Simulation summary

1. FeNi6Ge [P4/mmm], neutral Ge-on-Ni antisite (next to 4 Ge and 8 Ni), 32-atom cell: vdW-DF2 DOS within ~0.4 eV of EF 0.841 states/eV per atom, electron spin polarization in an energy window around EF -36.13 %, total magnetic moment per cell 18.76 Bohr magnetons, maximum local spin moment 2.786 Bohr magnetons
2. Hf6CN5 [P2/m]: DFT (r2SCAN) DOS within ~0.4 eV of EF 0.251 states/eV per atom
3. TiTa3Co7Cu [P3m1], Ir substituting for Co (next to 6 Co), 1 in 21: DFT-PBEsol DOS within ~0.4 eV of EF 1.332 states/eV per atom, electron spin polarization in an energy window around EF -5.83 %, total magnetic moment per cell 4.967 Bohr magnetons, maximum local spin moment 0.680 Bohr magnetons
4. CoAu₂Cu₃Sn₆ [#156], point defect Cd_Cu (next to 1 Co, 1 Cu and 6 Sn), on 1 of 9 sublattice sites: r²SCAN+rVV10 DOS within ~0.4 eV of EF 0.418 states/eV per atom
5. Ti₆FeIn₂ [#189], point defect Zr_Ti (13-fold site), on 1 of 18 sublattice sites: r²SCAN+SOC DOS within ~0.4 eV of EF 1.098 states/eV per atom
6. CaGa₂Sn [#62], point defect Ge_Sn, on 1 of 8 sublattice sites: DFT (LDA) DOS within ~0.4 eV of EF 0.269 states/eV per atom
7. Zr4AlN2 [Cmcm]: DFT (r2SCAN) DOS within ~0.4 eV of EF 0.390 states/eV per atom
8. Ti₃Nb₂CN₄ [#107], neutral point defect V_Ti (site 3 of 3), simulation box of 50 atoms: r²SCAN+SOC DOS within ~0.4 eV of EF 0.367 states/eV per atom
9. Ti₂TaNbC₄ [#25], point defect P_C (site 4 of 4), on 1 of 16 sublattice sites: hybrid DFT (HSE06) DOS within ~0.4 eV of EF 0.236 states/eV per atom
10. Ti₂ZnN MAX phase, point defect Cr_Zn, on 1 of 8 sublattice sites: DFT (r2SCAN) DOS within ~0.4 eV of EF 0.530 states/eV per atom, electron spin polarization in an energy window around EF 4.66 %, total magnetic moment per cell 3.116 Bohr magnetons, maximum local spin moment 3.517 Bohr magnetons
11. HfNbInC [#164], neutral point defect Nbᵢ, simulation box of 32 atoms: DFT-PBEsol DOS within ~0.4 eV of EF 0.427 states/eV per atom
12. Sc₅RuNi₂ [#140], neutral point defect Nᵢ, simulation box of 32 atoms: hybrid DFT (HSE06) DOS within ~0.4 eV of EF 0.592 states/eV per atom
13. Be₂Ru [#194]: HSE03 DOS within ~0.4 eV of EF 0.517 states/eV per atom
14. La2AgAl7 [P4mm]: DFT-PBEsol DOS within ~0.4 eV of EF 0.394 states/eV per atom
15. VIr5 [Amm2]: vdW-DF-C09 DOS within ~0.4 eV of EF 0.883 states/eV per atom
16. ZrFe3Ge2 [P63/mmc]: DFT (r2SCAN) DOS within ~0.4 eV of EF 0.648 states/eV per atom, electron spin polarization in an energy window around EF -12.65 %, maximum local spin moment 2.827 Bohr magnetons
17. TiMo₃S₂Se₆ [#8]: DFT (LDA) DOS within ~0.4 eV of EF 0.349 states/eV per atom
18. Bi₅S₇ [#12], neutral point defect V_S (site 3 of 4), simulation box of 36 atoms: r²SCAN+SOC DOS within ~0.4 eV of EF 0.218 states/eV per atom
19. Ca₃Pd₉B₂Ge [#147]: DFT-PBEsol DOS within ~0.4 eV of EF 0.332 states/eV per atom
20. Mg₃IrZn₈ [#156], point defect Mn_Mg (next to 4 Mg and 12 Zn), on 1 of 9 sublattice sites: hybrid DFT (HSE06) DOS within ~0.4 eV of EF 0.216 states/eV per atom, electron spin polarization in an energy window around EF -10.60 %, total magnetic moment per cell 2.942 Bohr magnetons, maximum local spin moment 4.398 Bohr magnetons
21. Ta4W3 [Fmmm]: DFT-PBEsol (remark: doubtful: it relaxed to a cell whose proportions differ from the given one's by over 8%) DOS within ~0.4 eV of EF 0.794 states/eV per atom
22. Fe₂O₃ (ferric oxide) [#167], point defect Co_Fe, on 1 of 16 sublattice sites: DFT (r2SCAN) DOS within ~0.4 eV of EF 0.246 states/eV per atom, electron spin polarization in an energy window around EF -95.45 %, total magnetic moment per cell 47 Bohr magnetons, maximum local spin moment 3.925 Bohr magnetons
23. La₆NiSn₂ [#157]: DFT-PBEsol DOS within ~0.4 eV of EF 1.183 states/eV per atom
24. diyttrium carbide electride [#166]: hybrid DFT (HSE06) DOS within ~0.4 eV of EF 0.532 states/eV per atom
25. CaCd₃O₄ [#123], point defect Sb_Cd (site 2 of 2), doped with 16.7% antimony: DFT-PBEsol DOS within ~0.4 eV of EF 0.119 states/eV per atom
26. Ba₃Sr₃Ca₈ [#2]: DFT (r2SCAN) DOS within ~0.4 eV of EF 1.264 states/eV per atom
27. Ti3VC2 [P63/mmc]: DFT (LDA) (remark: doubtful: the cell's symmetry or starting geometry may have kept it from a lower structure) DOS within ~0.4 eV of EF 0.758 states/eV per atom
28. D019 PuGa₃, point defect Pb_Ga, on 1 of 18 sublattice sites: DFT-PBEsol (remark: not the ground state) DOS within ~0.4 eV of EF 1.775 states/eV per atom, electron spin polarization in an energy window around EF 76.78 %, total magnetic moment per cell 32.13 Bohr magnetons
29. ScGe₂ (scandium digermanide) [#63], point defect As_Ge (next to 2 Ge and 6 Sc), on 1 of 36 sublattice sites: vdW-DF3-opt1 (remark: doubtful) DOS within ~0.4 eV of EF 0.393 states/eV per atom
30. BaPtSnGe₂ [#107]: revTPSS DOS within ~0.4 eV of EF 0.362 states/eV per atom
31. CeNiB4 [I4/mmm], neutral Ce vacancy (20-fold site), 24-atom cell: r²SCAN+rVV10 DOS within ~0.4 eV of EF 0.705 states/eV per atom
32. Nb₂CrIr₉ [#123], neutral point defect V_Nb, simulation box of 48 atoms: DFT-PBEsol DOS within ~0.4 eV of EF 0.667 states/eV per atom, electron spin polarization in an energy window around EF 15.76 %, total magnetic moment per cell 2.554 Bohr magnetons, maximum local spin moment 1.251 Bohr magnetons